{"formula": "ordered Ta0.5Nb0.5C(10-14) surface", "sg": "R-3m", "xc": "r²SCAN", "remark": "on (10−14), N next to Ta, H to C", "DFT-r2SCAN energy of side-by-side NH3 dissociation products [eV]": 0.00}
{"formula": "Sc2InSe", "sg": "P63/mmc", "case": "(10-10) surface", "xc": "r²SCAN", "remark": "on (10−10), N next to Sc, H to In and Sc", "DFT-r2SCAN energy of side-by-side NH3 dissociation products [eV]": -1.48}